Simulation summary

[SevenNet-l3i5 (machine-learned potential)] Pt2AuSn6 (P-31m), (10-10) surface, 11.5 Å film: surface energy = 0.8 J/m²
[HSE06] orthorhombic Ga5 Ni1 Pd1 Sr1 (Imm2), (010) face, 10.7 Å thick layer (remark: doubtful: it includes the strain energy of another functional's geometry): surface energy = 1.1 J/m²
[PBEsol] Ti2VO6 (Pnnm), (010) surface, 9.9 Å film: surface energy = 0.9 J/m²
[r2SCAN] tetragonal N4 Ta1 Zr4 (I4/m), (001) face, 4.6 Å thick layer: surface energy = 1.7 J/m²
[optB86b-vdW] tetragonal tin(II) sulfide (SnS) (P4/nmm), (001) face, 17.2 Å thick layer (remark: doubtful: it includes the strain energy of another functional's geometry): surface energy = 0.3 J/m²
[PET-OMat-S (machine-learned potential)] TiTa2Si2 (P4/mbm), (100) surface, 13.2 Å film: surface energy = 2.6 J/m²
[PBEsol] monoclinic In2 Pd8 Zn1 (C2/m), (110) face, 7.8 Å thick layer: surface energy = 1.7 J/m²
[HSE06] rhombohedral silver indium diselenide (AgInSe2) (R-3m), (11-20) face, 7.9 Å thick layer (remark: doubtful: it includes the strain energy of another functional's geometry): surface energy = 0.1 J/m²